DFT results

r2SCAN+rVV10 gives GaN(10-10) with one F on each top Ga and one H on each top N, after 1.0 N per nm² are each replaced by 3 F (0.99 nm² supercell) (remark: a rebuilt layer, which a real surface needn't reach) a number of severed backbonds in the slab cell of 2.
r2SCAN+rVV10 gives H-covered NbN(100) at a coverage of 2.6 H atoms/nm², starting from the clean surface (0.78 nm² supercell) a number of severed backbonds in the slab cell of 0.
r2SCAN+rVV10 predicts that S-covered W(110) at a coverage of 7.1 S atoms/nm², starting from the clean surface (0.85 nm² supercell) has a number of severed backbonds in the slab cell of 0.
r2SCAN+rVV10 predicts that hydroxylated monoclinic ZrO2(-111), with 4.5 bridging OH per nm², after adsorbing 3.0 HCl per nm² (1.33 nm² cell) (remark: a rebuilt layer, which a real surface needn't reach) has a number of severed backbonds in the slab cell of 4.